Simulation summary

formula; space group; case; functional; result
Ir1 K1 S2 (11-20); #166; 3.7-Å-thick slab; r²SCAN; "average nearest-neighbour interatomic distance 2.474 Å; film thickness measured between the outermost atomic centers 3.130 Å; shortest interatomic distance d_min 2.267 Å"
Ag3 Ca4 Rh1 (10-10); #166; 7.3-Å-thick slab; r²SCAN; "average nearest-neighbour interatomic distance 2.915 Å; film thickness measured between the outermost atomic centers 6.351 Å; shortest interatomic distance d_min 2.686 Å"
Cu8 Sn1 (001); #139; 5.6-Å-thick slab; r²SCAN; "average nearest-neighbour interatomic distance 2.499 Å; film thickness measured between the outermost atomic centers 4.148 Å; shortest interatomic distance d_min 2.470 Å"
Fe6SiGe2; P-62m; (10-10) surface, 22.3 Å film; PBEsol; "average nearest-neighbour interatomic distance 2.352 Å; film thickness measured between the outermost atomic centers 20.94 Å; shortest interatomic distance d_min 2.252 Å"
Fe4Pd4Ni5; I4/m; (100) surface, 9.4 Å film; PBEsol; "average nearest-neighbour interatomic distance 2.437 Å; film thickness measured between the outermost atomic centers 8.419 Å; shortest interatomic distance d_min 2.330 Å"
Cu3In; I4/mmm; (100) surface, 5.7 Å film; r²SCAN; "average nearest-neighbour interatomic distance 2.596 Å; film thickness measured between the outermost atomic centers 4.341 Å; shortest interatomic distance d_min 2.552 Å"
Ag3 Pt1; -; film with its surfaces parallel to the (010) planes, t_film ≈ 8 Å, surface ∥ parent {110}_cubic, outermost Ag → Cu; PBEsol; "average nearest-neighbour interatomic distance 2.580 Å; thickness d from the bottommost to the topmost atom 6.575 Å; shortest interatomic distance between a substituted site and the remainder of the film 2.533 Å"
Mg4Pd2Ag3; P-3m1; (10-10) surface, 3.9 Å film; r²SCAN; "average nearest-neighbour interatomic distance 2.591 Å; film thickness measured between the outermost atomic centers 3.213 Å; shortest interatomic distance d_min 2.496 Å"
Cs2 I6 Po1 (111); #225; 6.8-Å-thick slab; HSE06; "average nearest-neighbour interatomic distance 3.216 Å; film thickness measured between the outermost atomic centers 3.470 Å; shortest interatomic distance d_min 2.999 Å"
F1 K1 Se2 Zr1 (010); #11; 7.7-Å-thick slab; r²SCAN; "average nearest-neighbour interatomic distance 2.304 Å; film thickness measured between the outermost atomic centers 8.158 Å; shortest interatomic distance d_min 1.918 Å"
Ag1 Pt1 Y2 (110); #123; 5.0-Å-thick slab; r²SCAN; "average nearest-neighbour interatomic distance 2.830 Å; film thickness measured between the outermost atomic centers 2.555 Å; shortest interatomic distance d_min 2.789 Å"
vanadium(III) oxyfluoride (100); #92; 9.2-Å-thick slab; HSE06; "average nearest-neighbour interatomic distance 1.904 Å; film thickness measured between the outermost atomic centers 8.947 Å; shortest interatomic distance d_min 1.780 Å"
vanadium digermanide (100); #139; 4.9-Å-thick slab; PBEsol; "average nearest-neighbour interatomic distance 2.529 Å; film thickness measured between the outermost atomic centers 3.448 Å; shortest interatomic distance d_min 2.324 Å"
Cr1 Rb1 Se2 (11-20); #164; 7.6-Å-thick slab; r²SCAN; "average nearest-neighbour interatomic distance 2.671 Å; film thickness measured between the outermost atomic centers 7.064 Å; shortest interatomic distance d_min 2.404 Å"
Cu1 Hf1 Pd1 Pt1 (100); #119; 5.9-Å-thick slab; r²SCAN; "average nearest-neighbour interatomic distance 2.708 Å; film thickness measured between the outermost atomic centers 3.994 Å; shortest interatomic distance d_min 2.670 Å"
dithallium triselenide (010); #15; 12.6-Å-thick slab; r²SCAN; "average nearest-neighbour interatomic distance 2.717 Å; film thickness measured between the outermost atomic centers 10.49 Å; shortest interatomic distance d_min 2.375 Å"